Calculated properties

Crystal, Space group, experimental value, Method, Remark, ΔEf [eV atom⁻¹]
SrCaZr3O8, Cm, -, PBEsol, -, -3.36
Hf2CoAl4, Cm, -, LDA, doubtful: it includes the strain energy of another functional's geometry, -0.30
CuTeBiSe, R3m, -, RPA@r2SCAN, -, -0.08
SnS2O6, P-3m1, -, LDA, -, -1.49
CrSbS2, C2/m, -, r2SCAN+rVV10, doubtful: it includes the strain energy of another functional's geometry, -0.75
ZrTa6C7, C2/m, -, LDA, doubtful: it includes the strain energy of another functional's geometry, -0.73
RhCoAl2, Fm-3m, -, LDA, -, -0.85
CdSnSi2O6, R-3, -, MACE-MPA-0 (machine-learned potential), doubtful: it includes the strain energy of another functional's geometry, -2.13
PbSn2Zn2Te5, I4mm, -, PBEsol, -, -0.19
V5Pd7, C2/m, -, BEEF-vdW, doubtful: it includes the strain energy of another functional's geometry, -0.13
SnSe2, P63/mmc, SnSe2 (P-3m1): formation enthalpy = -124.7 kJ/mol (298 K), rVV10, -, -0.14
AgAuGa2Se8, P-1, -, OFR2, doubtful: it includes the strain energy of another functional's geometry, -0.19
ScHfRuIn, P4mm, -, r2SCAN, -, -0.60
ScRu2BP, Cmcm, -, PBEsol, -, -0.66
K2TaBr6, Fm-3m, -, LDA, doubtful: it includes the strain energy of another functional's geometry, -1.53
BaNiPdP4, I-4m2, -, HSE06, -, -0.74
Mg2ScNbO6, Fm-3m, -, SevenNet-l3i5 (machine-learned potential), -, -2.33
RhRu4Ni3, P2/m, -, PBEsol, -, 0.15
Li2SrNb2O7, I4/mmm, -, WC, -, -2.85
Sr3Ag4Si2, C2/m, -, SG4, doubtful: it includes the strain energy of another functional's geometry, -0.27
Mg2Hf2SnO8, C2/m, -, SevenNet-0 (machine-learned potential), -, -2.79
BaAgIn6, P4/mmm, -, PBEsol, -, -0.27
ordered Mg0.25Cd0.75Se0.5Te0.5, Cmm2, -, PET-MAD-S 1.6 (machine-learned potential), -, -0.81
Zr2NiBiP, P63/mmc, -, MACE-MPA-0 (machine-learned potential), -, -0.78
Tl2WBr6, Fm-3m, -, HSE06, -, -0.66
CuGe2SSe2, P3m1, -, HSE06, doubtful: it includes the strain energy of another functional's geometry, -0.13
PbSnZnS3, I4mm, -, HSE06, doubtful: it includes the strain energy of another functional's geometry, -0.48
LaAg2Pb2, I4/mmm, -, r2SCAN, -, -0.31
AlGaS2Te, P43, -, WC, doubtful: it includes the strain energy of another functional's geometry, -0.74
AgH4C2N3Te2, P21/c, -, LDA, doubtful: it includes the strain energy of another functional's geometry, -0.06
Sc4AsS4, I4/m, -, r2SCAN, -, -2.02
Hf2Ti4NiSb, Pm, -, PET-OMat-S (machine-learned potential), -, -0.21